First-principles data

AsLiO4Zn in I-4, tetragonal, at the lattice parameters of LiZnPO4; PBEsol; calculated E_g (direct) 3.541 eV
BeSe2Zn in Pmc2_1, orthorhombic; HSE06; lowest ω_opt(Γ) (< 0 if imaginary) 64.09 cm⁻¹
CaP4Pd2 in I4/mmm, tetragonal; HSE06; E_f -0.7 eV atom⁻¹
CdMgO4Zn2 in Cmmm, orthorhombic, sheared by +2.25% between the [010] and [001] axes; PBEsol (remark: without LO-TO splitting); highest optical phonon frequency at Γ 541 cm⁻¹
Al2Ga3N2Sb3 in R3m, rhombohedral; r2SCAN; average DOS within approximately ±0.2 eV of the Fermi level 0.201 states/eV per atom
B2NP in Pmn2_1, orthorhombic; r2SCAN; a 2.880 angstrom; unit-cell parameter b 5.064 angstrom; lattice constant c 4.744 angstrom; density 3.196 g/cm3; nearest-neighbor distance averaged over all atoms 1.682 angstrom; minimum first-shell distance around N 1.583 angstrom
Fe2NiPt5 in I4/mmm, tetragonal, biaxially strained by -3.6% in the (001) plane; MACE-MPA-0 (machine-learned potential); strain energy E_s 45.57 meV per atom; average of the two in-plane principal stresses (tension taken as positive) -15.21 GPa
Zn2Mn2S3Te in Pm; HSE06; calculated E_g (direct) 1.208 eV; highest spin magnetic moment among all atomic sites 4.429 μB
Cu2HgSnS4 in I-42m; PBEsol; E_f -0.3 eV atom⁻¹
LaPdCuZn in R3m, -2.4% biaxial strain in the (11-20) plane; HISS; average volume per atom 20 Å^3/atom
In2GaAl3P6 in P31m; evGW0@PBEsol; calculated E_g (direct) 2.495 eV
FeInPt2 in P4/mmm, tetragonal; r2SCAN+rVV10 (remark: not the ground state); net magnetization 0.9 μB/atom